F⁻ production by DEA to gas-phase MoOFCl with MoOCl as the neutral fragment / B2GP-PLYP-D3(BJ)//ωB97X-D3(BJ) (remark: not checked against measurements) / 0 K thermochemical limit for the reaction 2.27 eV
pair of neutral C and V atoms in vacuum, lowest-lying state found, taken as positive with the positive pole at V / scalar-relativistic r2SCAN / electric dipole moment μ(r = 1.4 Å) 5.28 D
aqueous-phase oxidation of Ga(OH)<sub>2</sub>(H<sub>2</sub>O)-PH<sub>2</sub> (a model cluster for GaP) with H<sub>2</sub>O<sub>2</sub> at the Ga-P bond, multistep oxidation in 1 M etchant with 3 extra explicit solvent waters / LC-ωPBE-D3(BJ)/SMD//B3LYP-D4 (remark: this method missed its lab check; the change with temperature is unreliable; the metal has fewer neighbors than in many solids, so may react far more easily than its film; the metal may hold too few waters; ωB97M-V's barriers on metals are below measured ones) / lg(k/s⁻¹) per bond from Eyring theory at 80 °C and c(etchant) = 1 mol/L -8.3
zinc monoxide, He at an interstitial site, lowest-energy state along the hop path / hybrid DFT (HSE06) (remark: not checked against measurements) / lowest eigenvalue of the elastic dipole tensor in charge state 0 (positive for lattice expansion) 2.0 eV / second-largest principal component of the elastic dipole tensor for charge state 0 (positive if the defect expands the lattice) 3.3 eV / largest principal value of the elastic dipole tensor in charge state 0 (positive for lattice expansion) 3.3 eV
reaction Mo((CH3)3CNH)((CH3)3CN)(NH3)* → Mo((CH3)3CNH)((CH3)3CN)(NH2)* + H* on Mo/N-terminated β-Mo2N(001) / RPBE//rev-vdW-DF2 (remark: the program warned about an electronic state; the barrier may be too low, as DFT didn't follow the whole path) / intrinsic activation energy of the surface step, from the adsorbed reactant 0.84 eV
TaSi2 (P6222), dissolved Co, rich limits set by the pure elements or spontaneous vacancies, ignoring other compounds / optB86b-vdW on r2SCAN geometries (remark: the same calculation in r2SCAN missed its lab check) / activation energy for Si-vacancy-mediated diffusion at equilibrium under Ta-rich conditions, referenced to the most stable site 2.24 eV / activation energy for Si-vacancy-mediated diffusion at equilibrium under Si-rich conditions, referenced to the most stable site 3.24 eV
rock-salt titanium(IV) carbide (No. 225), after r2SCAN structural relaxation / LAK / v<sub>F</sub> (Fermi-surface average) 7.35 ×10⁵ m/s
elementary step SiCl<sub>2</sub>* → SiCl* + Cl* on the Si-terminated (210) surface of TiSi (cell with b < c < a) / harmonic transition-state theory on r2SCAN+rVV10//rev-vdW-DF2 (remark: the same calculation in rev-vdW-DF2 missed its lab check on barriers) / log10(k<sub>1</sub>/s⁻¹), forward step, T = 200 °C 10.4 / log10(k<sub>1</sub>/s⁻¹), forward step, T = 300 °C 10.8 / log10(k<sub>1</sub>/s⁻¹), forward step, T = 400 °C 11.1 / log10 of the backward rate constant in site⁻¹ s⁻¹ at 300 °C and unit coverages 10.8 / log₁₀ of the surface reaction probability per collision from the gas phase at 300 °C 0.0
C54 TiSi2(001) / 3 atomic planes of Ta-terminated rock-salt TaN(111) / bcc Mo(110) junction, bottom/middle/top, coincidence cell of 6:14:16 surface cells, strained by ≤ 2.5%, close-packed rows at 18° (middle vs bottom) and 0° (top vs middle), c > b > a / DFT (r2SCAN) (remark: an idealized interface) / net Bader charge per unit area of the lower TiSi<sub>2</sub> -2.1 e/nm² / net Bader charge per unit area of the TaN 4.2 e/nm² / net charge per unit area of the top Mo from Bader analysis -2.1 e/nm²
gaseous SbCl2(NHMe), name: dichloro(methylamido)antimony / ωB97M-V without VV10//ωB97X-D3(BJ) (remark: not checked against measurements) / mean static electronic polarisability 13.4 Å^3
gas-phase reaction Ta(iPr)Cl4 → TaCl4 + iPr / a collision-limit estimate on CCSD(T)//PBE0-D3(BJ) (remark: not checked against measurements) / log10 of the upper limit to the high-pressure-limit rate constant (s⁻¹) at 200 °C -3.0 / log10 of the upper limit to the high-pressure-limit rate constant (s⁻¹) at 300 °C 0.9 / log10 of the upper limit to the high-pressure-limit rate constant (s⁻¹) at 400 °C 3.7
orthorhombic LuRhIn (No. 62), r2SCAN-optimized geometry with lattice parameters b < a < c / r2SCAN + spin-orbit coupling + Boltzmann transport with a constant mean free path (remark: not checked against measurements) / transverse ordinary magnetoresistance Δρ/ρ<sub>0</sub> (three-axis mean, B × mean free path = 100 T·nm) 2.6 % / transverse ordinary magnetoresistance Δρ/ρ<sub>0</sub> (three-axis mean, B × mean free path = 1000 T·nm) 63 % / orbital magnetoresistance with field parallel to current (average of three axes, B times mean free path = 100 T nm) 1.0 % / orbital magnetoresistance with field parallel to current (average of three axes, B times mean free path = 1000 T nm) 20 %
elementary step Al(CH<sub>3</sub>)<sub>2</sub>Cl<sub>2</sub>* + * → Al(CH<sub>3</sub>)<sub>2</sub>Cl* + Cl* on RuAl(100) with Al termination / harmonic transition-state theory on r2SCAN+rVV10//rev-vdW-DF2 (remark: the same calculation in rev-vdW-DF2 missed its lab check on barriers) / log10(k<sub>1</sub>/s⁻¹), forward step, T = 200 °C 11.7 / log10(k<sub>1</sub>/s⁻¹), forward step, T = 300 °C 12.0 / log10(k<sub>1</sub>/s⁻¹), forward step, T = 400 °C 12.2 / log10 of the backward rate constant in site⁻¹ s⁻¹ at 300 °C and unit coverages 10.5
pre-reaction complex for the gas-phase abstraction reaction NiCl<sub>2</sub> + H → NiCl + HCl, spin multiplicity 2 / PW6B95-D3(BJ)//ωB97X-D3(BJ) (remark: not checked against measurements) / ΔH_298 with respect to the isolated reactants -137.6 kJ/mol
wurtzite-type Al<sub>0.75</sub>Sc<sub>0.25</sub>N with magnesium substituted on 2.08% and zirconium on 2.08% of the cation sites, fully relaxed, single Al<sub>34</sub>Sc<sub>12</sub>ZrMgN<sub>48</sub> SQS / hybrid DFT (HSE06) / longitudinal sound velocity v<sub>33</sub>^D 9.17 km/s
charge-compensated La/Ga co-doped polar orthorhombic ZrO<sub>2</sub> (Pca2_1) with La on 3.12% and Ga on 3.12% of cation sites and vacancies on 1.56% of O sites, 0 GPa, one Zr<sub>30</sub>LaGaO<sub>63</sub> quasirandom supercell, lowest of the unconstrained ferroelectric switching paths found, 32 formula units / HSE06 on r2SCAN+rVV10 geometries / calculated energy band gap (at the transition state) 5.1 eV
amorphous Al2SiO5, reaction Si-O + NH3 → Si-NH2 + H-O of one molecule with one Si-O bond, at one 1.66 Å bond picked as typical, with the attacked Si bonded to 4 O, and the leaving O to 1 Si and 2 Al at angles of 106° and 116° to the bond, at the transition state / r2SCAN+rVV10 (remark: a learned potential made the glass; other bonds change too; the attacked bond doesn't fully break) / imaginary frequency ν‡ with the rest of the glass network frozen 236 1/cm / leaving-group distance d(Si–O_lg) at the attacked Si 1.67 Å / distance between the attacked Si and the N of the molecule 2.58 Å / distance of the transferred hydrogen atom from the molecule's nitrogen atom 1.77 Å / distance between the leaving-group oxygen and the transferring hydrogen 1.00 Å
bixbyite In2O3 (Ia-3), S on O's site, charge +1, spin 1/2, about C1 symmetry, nucleus: In with 6 O at 2.11 to 2.33 Å, 4.58 Å from the atom with the most spin / hybrid DFT (HSE06) (remark: this charge is never the stable one; the isotropic part lacks core polarization) / indium-115 isotropic HFC constant -102 MHz / ¹¹⁵In dipolar hyperfine coupling T (A∥ = A<sub>iso</sub> + 2T) 5.72 MHz
cleavage of the Rh(O<sub>2</sub>CH)–O<sub>2</sub>CH bond in gas-phase Rh(O<sub>2</sub>CH)<sub>2</sub> / r2SCAN-D4//ωB97X-D3(BJ) (remark: not checked against measurements) / bond dissociation energy D_0 3.95 eV
In-Ga-Zn oxide (amorphous, 10:1:1 metal atomic ratio), In atom (bonded to 5 O; 2.57 Å from the defect) at interstitial H (charge -1; as a hydroxyl; nearest metals In at 2.4 Å, In at 2.5 Å, In at 2.6 Å, In at 2.7 Å and In at 2.9 Å) / HSE06 on r2SCAN geometries (remark: such values missed their lab check, which had only other elements; a learned potential made the glass; the structure isn't a minimum in HSE06; it may ionize in a larger cell; metals trap two of the electrons, and in HSE06 such forms are almost never as stable as charge +1; includes a lasting rearrangement of the glass) / C_Q(¹¹⁵In) 243 MHz
quartz (silicon(IV) oxide) (No. 154), Au replacing Si, q = -3 / DFT (r2SCAN) / avg. Bader charge (2 O sites, 2.0 Å from defect center) -1.38 e / QTAIM charge of a single O atom 2.5 Å away from the defect centre -1.52 e / QTAIM charge of a single Si atom 2.6 Å away from the defect centre 3.17 e / QTAIM charge of a single O atom 2.6 Å away from the defect centre -1.53 e / QTAIM charge of a single Si atom 3.0 Å away from the defect centre 3.19 e / QTAIM charge of a single O atom 3.0 Å away from the defect centre -1.62 e
SiO<sub>2</sub> glass with six Si atoms per OH group (represented by Si<sub>36</sub>O<sub>75</sub>H<sub>6</sub>), one NH3 molecule, static structure, most stable location in one simulation box, center-to-nearest-atom distance in undisturbed glass: 2.25 Å, shortest contact: N···H 1.60 Å / r2SCAN+rVV10 (remark: the glass is a bond-switching model) / total Bader charge of the molecule 0.09 e / internuclear distance of the longest bond in the molecule 1.020 Å / maximum atomic displacement of the glass 1.18 Å / strain energy of the glass network 0.25 eV
gas-phase reaction Zr(NMe2)3(NEtMe) → Zr(NMe2)2(NEtMe) + NMe2 / r2SCAN-D4//PBE0-D3(BJ) (remark: not checked against measurements) / enthalpy of bond dissociation at 298 K 344.4 kJ/mol
unsupported 5-cation-layer (111) slab cleaved from ferroelectric o-HfO<sub>2</sub> (Pca21), polar c axis, 2 NH substituting for O per face in a 45 Å² surface cell / r2SCAN on r2SCAN+rVV10 geometries (remark: not checked against measurements; includes the effect of the field from its faces' net charge) / slab excess energy over the bulk crystal and isolated NH<sub>3</sub> and H<sub>2</sub>O at 0 K, divided by the combined area of both faces 2.181 J m-2 / ΔE vs. bulk m-phase (P21/c) and free NH<sub>3</sub> and H<sub>2</sub>O at 0 K 673.2 meV per cation / substitution energy relative to the clean slab, per O replaced by NH, with NH<sub>3</sub> as reactant and H<sub>2</sub>O as by-product (negative if exothermic) 0.952 eV
In-Ga-Zn oxide (amorphous, 1:1:4 metal atomic ratio), O atom (bonded to 1 In, 1 Ga and 1 Zn; 1.85 Å from the defect) at interstitial H (charge -1; as a hydroxyl; nearest metals Ga at 2.5 Å, Zn at 2.6 Å, Zn at 2.6 Å, In at 2.6 Å and Zn at 2.7 Å) / LAK on r2SCAN geometries (remark: such values missed their lab check; a learned potential made the glass; it may ionize in a larger cell; metals trap two of the electrons, and in HSE06 such forms are almost never as stable as charge +1) / C_Q(¹⁷O) 3.64 MHz
CH<sub>3</sub>NCH* → CH<sub>3</sub>NC* + H* on Al/Rh-terminated RhAl(110) / RPBE//rev-vdW-DF2 (remark: a much lower path may exist) / intrinsic activation energy of the surface step, from the adsorbed reactant 0.87 eV
freestanding (-101)-oriented monoclinic Hf<sub>0.5</sub>Zr<sub>0.5</sub>O<sub>2</sub> (P21/c) thin film with a thickness of 8 cation layers, 1 H<sub>2</sub>O adsorbed on each side of the slab per 35 Å² cell, alternating Hf and Zr cation planes / one-shot HSE06 on r2SCAN+rVV10 orbitals and geometries (remark: not checked against measurements; sensitive to the arrangement of H; the k-mesh can miss a band edge) / χ (bulk CBM, two-surface average) 2.25 eV
dissociative electron ionisation of isolated AlH<sub>3</sub>(C<sub>2</sub>H<sub>4</sub>) (products: AlH<sub>3</sub>, C<sub>2</sub>H<sub>4</sub>⁺, 2 e⁻) / CCSD(T)//ωB97X-D3(BJ) (remark: not checked against measurements) / 0 K thermochemical limit for the reaction 10.86 eV
ferroelectric LiNbO3 (R3c), interstitial As / DD-RSH-CAM (remark: a lower state may be missing; the guest may have taken a host atom's site; this method missed its lab check) / highest stable charge state 5 e
originally adsorbate-free Si(100) with buckled dimer rows in p(2×2) order, with 6.8 Br nm⁻² added by adsorption, reaction 1/2 Br2(g) → Br(surface), periodic surface cell, 1.18 nm² in area / HSE06//r2SCAN+rVV10 (remark: r2SCAN+rVV10 missed its lab check on metals) / coverage-averaged reaction energy, 0 → this coverage -2.26 eV / average reaction energy from 5.1 per nm² to this coverage -2.20 eV
ligand exchange in water ([Au(H<sub>2</sub>O)<sub>2</sub>]⁺ + C<sub>5</sub>H<sub>7</sub>O<sub>2</sub>⁻ ⇄ [Au(C<sub>5</sub>H<sub>7</sub>O<sub>2</sub>)(H<sub>2</sub>O)] + H<sub>2</sub>O), ligand, in any protonation state: acetylacetonate / ωB97M-V/SMD//B3LYP-D4 with 12 explicit outer waters (remark: this method missed its lab check; the method's mean absolute error on like measurements is 1.8 log units) / binding constant expressed as log10 K at 25 °C 12.8 / standard molar Gibbs energy of reaction at 25 °C -73.2 kJ/mol
Al (Fm-3m), free-standing 3.91 nm thick (111) film, 17 atomic layers, 300 K, current along [10-1], by projection on atomic spheres / DFT (r2SCAN) / G<sub>surf</sub>/G<sub>total</sub> (ballistic, surface states having over 75% of their weight within 5 Å of the surface) 0.0 %